DFT results

Within DFT (r2SCAN), YAlC (110) (Cmcm) (6.5 Å film) is found to have a mean distance to the nearest neighbour of 2.078 Å, a distance between the film's outermost nuclei of 5.435 Å and a shortest distance between two atoms of 1.941 Å.
MgScCu2Ga2 (11-20) (P-3m1) (6.4 Å film) was studied in DFT (r2SCAN), where its mean distance to the nearest neighbour equals 2.559 Å, its distance between the film's outermost nuclei equals 4.753 Å and its shortest distance between two atoms equals 2.433 Å.
A free-standing 2D crystal of TlCrO2Cl2 (Pmm2) (1 layer) was studied in r2SCAN+rVV10, where its mean distance to the nearest neighbour equals 2.200 Å, its height between the outermost atoms equals 5.609 Å, its lattice constant a equals 3.387 Å and its lattice constant b equals 3.959 Å.
Within DFT (r2SCAN), Cu2HgSiSe2Te2 (110) (Fmm2) (8.9 Å film) is found to have a mean distance to the nearest neighbour of 2.423 Å, a distance between the film's outermost nuclei of 8.788 Å and a shortest distance between two atoms of 2.249 Å.